According to r2SCAN meta-GGA, cubic Zr3Al2O [P4_132] has an elastic constant (C11) of 269 GPa, an elastic constant (C12) of 81.4 GPa and an elastic constant (C44) of 90.6 GPa.